Simulation summary

When a 3-layer stack of InSe in AbbA BccB AbbA stacking (sites lettered from the bottom, anions in capitals, doped by two symmetric gates, carriers at 300 K, atoms held fixed) is calculated with rev-vdW-DF2 (remark: not checked against measurements), the p_1/p_tot (layers numbered from the bottom) at hole doping p_tot = 0.3×10¹³ cm⁻² is 0.26, the p_2/p_tot (layers numbered from the bottom) at hole doping p_tot = 0.3×10¹³ cm⁻² is 0.47, the p_3/p_tot (layers numbered from the bottom) at hole doping p_tot = 0.3×10¹³ cm⁻² is 0.26, the n_1/n_tot (layers numbered from the bottom) at electron doping n_tot = 0.3×10¹³ cm⁻² is 0.31, the n_2/n_tot (layers numbered from the bottom) at electron doping n_tot = 0.3×10¹³ cm⁻² is 0.37 and the n_3/n_tot (layers numbered from the bottom) at electron doping n_tot = 0.3×10¹³ cm⁻² is 0.31.